Simulation summary

RPBE gives Cl at the Σ11 (113)[1-10] symmetric tilt grain boundary in bcc W (1.0 solute atoms per nm²) (remark: the same calculation in r2SCAN missed its lab check) a segregation energy from its most stable site in bulk W (negative if bound) (most stable site) of -2.80 eV.